Calculated properties

Task: estimate the r2SCAN+rVV10 result for BaLaPt (P-3m1).
Answer: atomic volume 41.4 Å³ per atom

Task: estimate the r²SCAN result for CoPt12Sn3 (P4/mmm).
Answer: atomic volume 15.9 Å³ per atom

Q: What does r2SCAN+rVV10 give for ordered InSn0.5Ge0.5Br3 (P4mm)?
A: The atomic volume is 36.0 Å³ per atom.

Task: estimate the r2SCAN+rVV10 result for In2PoS4 (I4/m).
Answer: atomic volume 26.4 Å³ per atom